Calculations on hexagonal GaTe (donors: 10, acceptors: 10, bias: 0.8) with Kwant, on bands from HSE06 with spin-orbit coupling (remark: for an indirect gap, without phonons) yield a tunnelling current at a reverse bias of 0.8 V of 5.7 log₁₀ of A/cm².